Q: What does PBE0@PBE give for a sheet of Sn3Se2S4?
A: The EA is 4.70 eV.

Task: estimate the revPBE result for zinc-blende CdSe(110) surface (8.8 Å film).
Answer: EA 4.23 eV
When CdSe (P63mc) is measured, the electron affinity is 4.95 eV (approximate value).

Q: What does HSE06@PBE give for LaYO₃(112̄0) surface (P3m1) (5.7 Å film)?
A: The EA is 1.14 eV.

Q: What does vdW-DF-cx give for rutile SnO₂(001) surface (6.4 Å film)?
A: The EA is 6.16 eV.
In the lab, SnO2 (P42/mnm) shows an electron affinity of 4.8 eV.

Q: What does rev-vdW-DF2 give for a free-standing 2D crystal of W₂S₃Se (P2/m) (1 layer) (remark: doubtful)?
A: The EA is 4.14 eV.

Task: estimate the DFT-PBE result for a free-standing 2D crystal of HfPt₃S₃Se₅ (remark: doubtful).
Answer: EA 4.71 eV

Q: What does PBEsol+D3(BJ) give for zinc-blende GaN(110) surface (F4̄3m) (11.3 Å film)?
A: The EA is 4.40 eV.
In experiments on GaN (P63mc), the electron affinity is 4.1 eV.

Q: What does HSE03 give for Al₄AsSb₃(010) surface (Cm) (4.3 Å film)?
A: The EA is 3.63 eV.

Q: What does HSEsol give for a free-standing 2D crystal of WMoO₄ (Cm) (1 layer)?
A: The EA is 5.53 eV.

Task: estimate the rev-vdW-DF2 result for a sheet of BAs (P63/mmc) (4 layers).
Answer: EA 5.15 eV

Q: What does revPBE give for a neutral vacancy on the H sublattice in a sheet of LiOH (24-atom cell) (remark: doubtful)?
A: The EA is 4.19 eV.

Q: What does HSE06@PBE give for tetragonal GeO₂(001) surface (7.3 Å film)?
A: The EA is 6.49 eV.